Simulation summary

| compound | symmetry | functional | result |
|---|---|---|---|
| Sr<sub>2</sub>Mn<sub>2</sub>OSe<sub>2</sub>F<sub>2</sub> | I4/mmm | HSE06 | V/N 18.2 A^3/atom |
| Al<sub>2</sub>Se<sub>2</sub>Te | I4<sub>1</sub>md | rSCAN | effective mass of electrons 0.42 m0 |